zinc-blende GaN in F-43m, +2% biaxial strain in the (110) plane by r2SCAN → density 5.900 g/cm³, mean distance to the nearest neighbour 1.962 Å, shortest distance from Ga to its first shell of neighbours 1.962 Å, longest distance from Ga to its first shell of neighbours 1.980 Å, strain normal to the (110) plane -0.988 % [measured: unstrained GaN (zincblende, F-43m): density 6.095 g/cm³]
In2PbF4 in I4/mmm, no. 139 by MS0 → computed band gap 1.41 eV
CoNiB in Fmmm, no. 69 by r2SCAN → net magnetic moment 0.48 μB per atom
Al2In2NP3 in Cm, no. 8 by HSE06 → computed band gap 0.73 eV
K2NaNbO4 in I-4, no. 82 by PBEsol (remark: without LO-TO splitting) → highest zone-center phonon frequency 806 cm⁻¹
Cu3TaSe3Te in R3m, no. 160 by vdW-DF-C09 → computed smallest direct gap 1.783 eV
Co2C in Pnnm, no. 58, -2.4% strain applied along the [100] axis by r2SCAN → density of states within about 0.2 eV of the Fermi level 0.839 states/eV per atom, energy relative to the unstrained cell 3.727 meV/atom, uniaxial stress, positive in tension -5.558 GPa
Se5S3 in P1, no. 1, P = 8 GPa by TASK → computed band gap 1.18 eV
Ni3SnN in Pm-3m, no. 221 by SevenNet-l3i5 (machine-learned potential) → highest zone-centre vibration of the computed cell 296.8 cm⁻¹
ordered AlP0.6Sb0.4 in R3m, no. 160 by HISS → mean electron effective mass 0.33 electron masses
MgHfN2 in I41/amd, no. 141 by SG4 → volume 11.0 Å³ per atom
Hf2SnSb3 in P-4m2, no. 115 by HSE06 → computed band gap 0.00 eV
LuNi2Si2 in I4/mmm by PET-OMat-S (machine-learned potential) → lowest optical phonon at the zone centre (negative if imaginary) 134.8 cm⁻¹
TaVMoRu in P4mm, no. 99, under biaxial strain of +0.5% in the (100) plane by PBEsol → volume 14.9 Å³ per atom
CaRh3GaGe in P-6m2, no. 187 by HSE06 → formation energy -0.86 eV per atom
Cu2TeCl6 in R-3, no. 148 by LDA → shear modulus (Hill average) 9.04 GPa, Young's modulus (Hill average) 24.05 GPa, elastic constant C11 45.98 GPa, elastic constant C12 20.79 GPa, elastic constant C13 13.88 GPa
Y2Mn3NiGe4 in C222, no. 21 by PBEsol+DMFT → largest lasting moment of a d shell in the paramagnet 2.383 μB, largest instantaneous moment of a d shell 2.867 μB
TaNbAl4 in F-43m by PBEsol+DMFT → largest lasting moment of a d shell in the paramagnet 0.126 μB, largest instantaneous moment of a d shell 1.749 μB, mass enhancement of the quasiparticles 1.046
InAl4P5 in R3m, +1% biaxial strain in the (0001) plane, other dimensions held by r2SCAN → mean distance to the nearest neighbour 2.390 Å, shortest distance from In to its first shell of neighbours 2.494 Å, longest distance from In to its first shell of neighbours 2.562 Å
Rb2NaZnF6 in Fm-3m, no. 225 by WC → volume 15.1 Å³ per atom
Ni2Cu2Al in I4/mmm, no. 139, under biaxial strain of -2% in the (001) plane by HSE06 (remark: doubtful: it relaxed to a cell whose proportions differ from the given one's by over 8%) → computed band gap 0.00 eV
WV2C2Si in P63/mmc, no. 194, same cell size and shape as WTi2C2Si by r2SCAN → density of states within about 0.4 eV of the Fermi level 0.821 states/eV per atom
GaAuO3 in Cmmm, no. 65 by PBEsol → bulk modulus 169 GPa
Ba8PdPtP2 in C2/m, no. 12 by r2SCAN → volume 49.1 Å³ per atom